With r2SCAN meta-GGA, we obtain for Cr3Te2S2 in C2/m a calculated whole band gap of the insulating spin of 1.16 eV.
Calculations on Na5P3O10·6H2O in P-1 with r2SCAN+rVV10 yield an elastic constant (C24) of -1.5 GPa, an elastic constant (C25) of 2.9 GPa, an elastic constant (C26) of 1.2 GPa, an elastic constant (C34) of 1.8 GPa, an elastic constant (C35) of 4.5 GPa and an elastic constant (C36) of -0.1 GPa.
Calculations on C10H14Cl2N10O in P2/c with r2SCAN+rVV10 yield a mean Bader charge (C) of 1.00 e, a mean Bader charge (H) of 0.43 e, a mean Bader charge (O) of -1.24 e, a mean Bader charge (N) of -1.32 e and a mean Bader charge (Cl) of -0.77 e.
With r2SCAN meta-GGA, we obtain for Ni2SrB2 in Cmcm an elastic constant (C11) of 321 GPa, an elastic constant (C12) of 90.2 GPa, an elastic constant (C13) of 1.2 GPa, an elastic constant (C22) of 292 GPa, an elastic constant (C23) of -2.2 GPa and an elastic constant (C33) of 156 GPa.